Simulation summary

formula & symmetry & case & method & mean lattice thermal conductivity κ$_L$ at 300 K (BTE, machine learning potential) [W/m-K] & lattice contribution to the thermal conductivity at 300 K, maximum over all directions (Boltzmann transport, machine-learnt potential) [W/m-K] & κ$_L$ along the lowest-κ direction at 300 K (MLIP, BTE) [W/m-K] & κ$_{ph}$ anisotropy ratio (max/min, 300 K, MLFF + BTE) & MLIP-BTE average κ$_{lat}$ at 300 K with no isotope scattering [W/m-K] & phonon ⟨Γ/ω⟩ at 300 K (MLIP, BTE) [%] \\
\hline
CuRhO2 & R-3m & temperature: 300 & Boltzmann equation in PET-MAD, on a structure that the potential relaxed and DFT didn't & 48.12 & 49.77 & 47.30 & 1.05 & 49.10 & 3.06 \\
GaInTe$_3$Se$_2$ & #1 & temperature: 300 & Boltzmann equation in PET-MAD, on a structure that the potential relaxed and DFT didn't & 2.04 & 2.66 & 1.60 & 1.67 & 2.06 & 1.68 \\
Cu$_6$SrO$_4$ & #60 & temperature: 300 & Boltzmann equation in PET-MAD, on a structure that the potential relaxed and DFT didn't & 1.20 & 1.42 & 0.95 & 1.48 & 1.20 & 3.66 \\
chalcopyrite CuBS$_2$ & - & temperature: 300 & Boltzmann equation in PET-MAD, on a structure that the potential relaxed and DFT didn't & 10.44 & 11.67 & 9.82 & 1.19 & 10.59 & 1.61 \\